Computed values

When HgK<sub>2</sub>O<sub>2</sub> in I4/mmm is calculated with r2SCAN+D4, the mass density is 4.92 g cm⁻³ and the signed distance to the hull of all other phases (positive above) is -225 meV atom⁻¹.
We ran DFT (r2SCAN) on Zr<sub>7</sub>Ba<sub>2</sub>O<sub>16</sub> in P6<sub>3</sub>/m and found that its mass density is 5.89 g cm⁻³, its signed distance to the hull of all other phases (positive above) is 71 meV atom⁻¹ and its E<sub>coh</sub> is 7.17 eV/atom.